With rev-vdW-DF2, we obtain for solid Mo(C11H19N2)4 (C11H19N2 has SMILES CC(C)(C)c1cc(C(C)(C)C)[n-]n1) (molecular crystal, space group C2/c, 2 formula units per primitive cell) a ⟨Mo–N⟩ of 2.151 angstrom, an intermolecular d_min(H···H) of 2.09 angstrom, a closest intermolecular C···H contact of 2.77 angstrom and an intermolecular d_min(C···C) of 3.63 angstrom.